| Formula | Space group | System | Theory | Result |
|---|---|---|---|---|
| rhombohedral InAuO₂ | R-3m | using the AgInO₂ cell parameters | PBEsol | mean distance to the closest neighbouring atom 2.086 Å |
| rhombohedral Ga₄In₃As₃Sb₄ | R3m | [0001] axis strained by +3%, remaining dimensions unchanged | PBE | mean distance to the closest neighbouring atom 2.661 Å; shortest Ga nearest-neighbour distance 2.534 Å; longest center-to-vertex distance in the Ga coordination polyhedron 2.755 Å |
| orthorhombic Sb₃GaPAs₃ | Pmm2 | using the In₃GaPAs₃ cell parameters | PBEsol | mean distance to the closest neighbouring atom 2.540 Å; average Sb-site bond length (4 nearest neighbors) 2.737 Å |
| rhombohedral Sn₃Zr₃N₈ | R-3m | using the Zr₃Ge₃N₈ cell parameters | PBE | mean distance to the closest neighbouring atom 2.039 Å; average Sn-site bond length (6 nearest neighbors) 2.127 Å |